DFT results

A15 Nb$_3$Ge (space group Pm$\bar{3}$n), Re substitutional on Nb, 1/24 substitution / r2SCAN+SOC / energy of substitution: -0.05 eV
Ni3Sn-type Ni$_3$In, Au substitutional on In, 1/6 substitution / PET-OMat-S (machine-learned potential) / energy of substitution: 0.70 eV
andalusite (Al$_2$SiO$_5$), Ga substitutional on Si, 1/4 substitution / DFT (PBEsol) / energy of substitution: 5.46 eV
scheelite-type ZrSiO$_4$, vanadium substitutional on Si, 1/4 substitution / HSE06 hybrid DFT / energy of substitution: 0.90 eV
IrCuIn$_4$ (space group Fmmm), Ni substitutional on Cu, 1/4 substitution / DFT (PBEsol) / energy of substitution: -0.34 eV
Sc$_4$Sb$_2$AsTe (space group P2/m), Ga substitutional on Sc (next to 2 As, 3 Sb and 1 Te), 1/16 substitution / HSE06 hybrid DFT (remark: doubtful: it includes the strain energy of another functional's geometry) / energy of substitution: 2.79 eV
WMoS$_2$Te$_2$ (space group P2$_1$/m), P substitutional on S (next to 3 W), 1/8 substitution / r2SCAN+rVV10 / energy of substitution: 1.58 eV
MgAu$_3$Cu (space group C2/c), Li substitutional on Mg, 1/6 substitution / OFR2 (remark: doubtful: it includes the strain energy of another functional's geometry) / energy of substitution: 0.14 eV
Nb$_6$RhAu (space group Pm$\bar{3}$), Pd substitutional on Au, 1/4 substitution / optB86b-vdW (remark: doubtful: it includes the strain energy of another functional's geometry) / energy of substitution: -0.15 eV
Ba$_2$CuO$_3$ (space group Immm), Be substitutional on Cu, 1/5 substitution / HSE06 hybrid DFT (remark: doubtful: it includes the strain energy of another functional's geometry) / energy of substitution: -3.85 eV
RbK2P (space group Fm-3m, No. 225), S atom occupying a P lattice site (SP), 1 of 8 replaced / DFT (PBEsol) (remark: doubtful) / energy of substitution: -0.73 eV
Cs2CaCd2O4 (space group C2/m), S substituting for O (6-fold site), 1 in 12 / r2SCAN+D3(BJ) / energy of substitution: 1.11 eV
CaAg$_6$Ga$_4$ (space group P$\bar{6}$m2), Cd substitutional on Ga (9-fold site), 1/12 substitution / DFT-LDA (remark: doubtful: it includes the strain energy of another functional's geometry) / energy of substitution: 0.49 eV
M-type LuTaO$_4$ (space group C2/c), Au substitutional on Ta, 1/4 substitution / r2SCAN+rVV10 (remark: doubtful: it includes the strain energy of another functional's geometry) / energy of substitution: 12.69 eV
wurtzite-stannite MgCu$_2$SiS$_4$, Pb substitutional on Cu, 1/8 substitution / WC (remark: doubtful: it includes the strain energy of another functional's geometry) / energy of substitution: 2.34 eV
NiGa$_5$ (space group I4/mcm), Co substitutional on Ni, 1/4 substitution / HSE06 hybrid DFT (remark: doubtful) / energy of substitution: 0.73 eV